{"compound": "Ti3TaC4", "space_group": "Pm-3m", "method": "r²SCAN", "CIE L*": 71, "a* coordinate in CIELAB color space": -1, "b* (CIELAB color)": -3, "C*_ab": 3}
{"compound": "ZrVCl6", "space_group": "P-31c", "method": "HSE06", "computed E_g (direct) [eV]": 2.69}
{"compound": "LaScMg2", "space_group": "P4/mmm", "method": "r²SCAN", "avg. Bader charge (La) [e]": 0.58, "avg. Bader charge (Sc) [e]": 0.80, "avg. Bader charge (Mg) [e]": -0.69}
{"compound": "SrAg3Ga2", "space_group": "P6/mmm", "method": "r²SCAN", "remark": "metallic, and in good metals electrons carry most of the heat", "electronic contribution to the thermal conductivity at 300 K (Wiedemann–Franz law) [W m-1 K-1]": 23, "ratio of bulk to shear moduli (K/G)": 3.14, "speed of sound (longitudinal) [km/s]": 3.61, "transverse sound velocity [km/s]": 1.71, "Debye-averaged speed of sound [km/s]": 1.92, "Debye temperature θ_D [K]": 208, "minimal lattice thermal conductivity (k_min) [W m-1 K-1]": 0.52}
{"compound": "Rb2CeU2S6", "space_group": "C2/m", "method": "r2SCAN+rVV10", "Rb-site V_zz [×10²¹ V/m²]": -4.66, "(V_xx − V_yy)/V_zz at the Rb site": 0.10, "magnitude of e²qQ/h at the Rb site [MHz]": 15.0, "highest ν_NQR(Rb) [MHz]": 7.53}
{"compound": "MgBeGeO4", "space_group": "I-4", "method": "r²SCAN", "O-site V_zz [×10²¹ V/m²]": 9.07, "(V_xx − V_yy)/V_zz at the O site": 0.48, "magnitude of e²qQ/h at the O site [MHz]": 5.61, "highest ν_NQR(O) [MHz]": 1.62}
{"compound": "C12HNF10", "space_group": "C2", "method": "r2SCAN+rVV10", "m_e* (12° from [10−1]) [m₀]": 0.56, "effective mass of electrons along the crystallographic b axis [m₀]": 0.62, "electron effective mass along a direction 23° from the reciprocal axis c* [m₀]": 0.78}
{"compound": "Rb5SbO5", "space_group": "C2", "method": "r²SCAN", "electron effective mass for density of states calculations [m₀]": 0.43, "effective density of states in the conduction band at 300 K [cm⁻³]": 7.1e+18, "ΔE to next CB [eV]": 1.83, "effective mass (holes) [m₀]": 6.4, "m_h* (DOS) [m₀]": 14, "300 K effective density of valence-band states N_V [cm⁻³]": 1.3e+21}
{"compound": "Sc5Ni4Ir", "space_group": "P4/mmm", "method": "r²SCAN", "product of resistivity and electron mean free path along the least favourable axis [×10⁻¹⁶ Ω m²]": 10.9}
{"compound": "W2N3", "space_group": "Cm", "method": "r²SCAN", "W 5d PDOS at E_F (states/eV/W atom)": 0.039, "N 2p PDOS at E_F (states/eV/N atom)": 0.012}
{"compound": "Tm2Co3Ga9", "space_group": "Cmcm", "method": "r²SCAN", "electronic density of states at the Fermi level N(E_F) [per eV per atom]": 0.34}
{"compound": "FeBe12", "space_group": "I4/mmm", "method": "r²SCAN", "incompressibility [GPa]": 120}
{"compound": "Y2NiAg", "space_group": "P4/mmm", "method": "r²SCAN", "avg. Bader charge (Y) [e]": 1.53, "avg. Bader charge (Ni) [e]": -1.69, "avg. Bader charge (Ag) [e]": -1.37}
{"compound": "Ba2MnSi2O7Cl", "space_group": "P4bm", "method": "HSE06", "computed E_g (direct) [eV]": 4.15}
{"compound": "YFeRuSi2", "space_group": "I-4m2", "method": "r²SCAN", "average Bader volume of Y [Å3]": 14.6, "average Bader volume of Fe [Å3]": 12.9, "average Bader volume of Ru [Å3]": 19.7, "average Bader volume of Si [Å3]": 16.3}
{"compound": "LaZn2Ga2", "space_group": "P4/nmm", "method": "r²SCAN", "closest Zn–Ga contact distance [Å]": 2.48, "closest La–Ga contact distance [Å]": 3.28}